DFT results

- trigonal RbHf7N8 (P-3m1, trigonal): r²SCAN computed energy band gap 0.00 eV
- orthorhombic Sc4Cr5MoO24 (Cmm2, orthorhombic): r²SCAN+rVV10 net magnetization 0.00 μ_B/atom
- tetragonal Ba2Sc8Ir5Cu3 (I4/mmm, tetragonal), (001)-oriented surface: GGA-PBEsol work function Φ 2.33 eV
- Li3GdI6 (C2/m), (010) surface: r²SCAN valence band maximum below the vacuum level 6.56 eV